With DFT (LDA), we obtain for Al2AuLiSe4 (I-42m) (remark: doubtful) a directional harmonic mean hole mass ⟨1/m_h*⟩⁻¹ of 0.825 m0. With DFT-PBEsol, we obtain for SrB2PbO6 (R-3) a directional harmonic mean hole mass ⟨1/m_h*⟩⁻¹ of 2.325 m0. Calculations on C24H56BiI9N4 (P-1) (under uniaxial strain of -1.5% in the [010] direction) with HLE16 yield a directional harmonic mean hole mass ⟨1/m_h*⟩⁻¹ of 4.470 m0. Calculations on GeSe2 (P3121) with HLE17 yield a directional harmonic mean hole mass ⟨1/m_h*⟩⁻¹ of 1.087 m0.